Formula, Space group, System, Method, Result
intermetallic NaNi2In2, C2/m, cell parameters taken from SrNi2In2, PBEsol, average nearest-neighbor distance 2.603 Å; ⟨d⟩ from the Na site to its 6 NNs 3.109 Å
ordered Ta1.5Nb0.5SnS6, P1, -, MACE-MPA-0 (machine-learned potential), formation enthalpy -0.67 eV atom⁻¹